{"compound": "monoclinic barium bismuthate", "space_group": "#12", "system": "neutral vacancy on the O sublattice (V(O)), O-rich chemical potentials, position 4i, (x, y, z) = (0.26, 0, 0.19)", "method": "DFT (r2SCAN)", "defect formation energy [eV]": 1.76}
{"compound": "Th3P4-type hafnium(IV) nitride", "method": "DFT (r2SCAN)", "E_coh (SOC) [eV/atom]": 7.10}
{"compound": "Zn(N3)2 (zinc azide)", "space_group": "#14", "system": "vacancy on the N sublattice (V(N)), atomic position 4e: 0.41, 0.57, 0.82", "method": "r²SCAN+rVV10 with HSE06 band edges", "number of singly occupied orbitals in the +1 charge state": 0.00, "number of singly occupied orbitals in the 0 charge state": 1, "number of singly occupied orbitals in the -1 charge state": 0.00}
{"compound": "CsCdBr3", "space_group": "P63/mmc", "system": "Pr on Cd's site", "method": "r²SCAN+rVV10 with HSE06 band edges", "N_unpaired (excluding 4f, q = +1)": 0.00, "N_unpaired (excluding 4f, q = 0)": 1, "N_unpaired (excluding 4f, q = -1)": 0.00}
{"compound": "xenotime yttrium orthophosphate", "space_group": "#141", "system": "Hf on the Y site (Hf(Y))", "method": "hybrid DFT (HSE06)", "charge-state transition level (1+/0) referenced to the VBM [eV]": 5.85, "charge-state transition level (1+/0) under the CBM [eV]": 1.97, "charge-state transition level (0/1-) referenced to the VBM [eV]": 7.50, "charge-state transition level (0/1-) under the CBM [eV]": 0.33}
{"compound": "TiGeTe6", "space_group": "#12", "system": "I on the Te site (I(Te)), Wyckoff site 4i, x = 0.35, y = 0, z = 0.98", "method": "r²SCAN+rVV10 with HSE06 band edges", "charge-state transition level (1+/0) referenced to the VBM [eV]": 0.56, "charge-state transition level (1+/0) under the CBM [eV]": 0.00, "charge-state transition level (0/1-) referenced to the VBM [eV]": 0.56, "charge-state transition level (0/1-) under the CBM [eV]": 0.00}
{"compound": "Ba2P2TeO9", "space_group": "#2", "system": "K on the Ba site (K(Ba)), 2i site at (0.37, 0.81, 0.42), under the growth conditions most favorable for the defect", "method": "r²SCAN with HSE06 band edges", "remark": "further charges may be stable", "formation energy in the 0 charge state with the Fermi level at the valence band maximum [eV]": 0.95, "formation energy in the -1 charge state with the Fermi level at the valence band maximum [eV]": 2.44}
{"compound": "BaSO4", "space_group": "Pnma", "system": "(001) surface, ending in O over O and Ba", "method": "DFT (r2SCAN)", "height of occupied surface states above the valence-band maximum (VBM) [eV]": 0.26, "bulk CBM minus lowest unoccupied surface-state energy [eV]": 0.48, "tensile surface stress τ averaged over in-plane directions [N/m]": 0.7}
{"compound": "Cd4BeS5", "space_group": "#82", "system": "interstitial S (S(i)), under the most favorable growth conditions for the defect", "method": "r²SCAN with HSE06 band edges", "energy of defect formation with the Fermi level at the gap centre [eV]": 1.88}
{"compound": "orthorhombic ruthenium sesquisilicide", "system": "Ru–Si exchange defect, charge: 0", "method": "DFT (r2SCAN)", "site-exchange energy for two neighboring atoms [eV]": 3.98}
{"compound": "Ti3O5 (trititanium pentoxide)", "space_group": "#12", "system": "(100) facet, 2 O termination above 2 Ti", "method": "DFT (r2SCAN)", "tensile surface stress τ averaged over in-plane directions [N/m]": -0.6}
{"compound": "SrCaMgSbAs", "space_group": "#36", "system": "C on the Sb site (C(Sb))", "method": "hybrid DFT (HSE06)", "charge-state transition level (2+/1+) referenced to the VBM [eV]": 0.11, "charge-state transition level (2+/1+) under the CBM [eV]": 1.45, "charge-state transition level (1+/0) referenced to the VBM [eV]": 0.20, "charge-state transition level (1+/0) under the CBM [eV]": 1.36, "charge-state transition level (0/1-) referenced to the VBM [eV]": 0.78, "charge-state transition level (0/1-) under the CBM [eV]": 0.78}